DFT results

## Cu₂InMg [Fm3̄m, no. 225]
DFT-PBEsol results
volume: 15 Å³ per atom

## ordered Pd₃Te₀.₅S₀.₅ [Amm2, no. 38]
hybrid DFT (HSE06) results
remark: doubtful: it relaxed to a cell whose proportions differ from the given one's by over 8%
volume: 17 Å³ per atom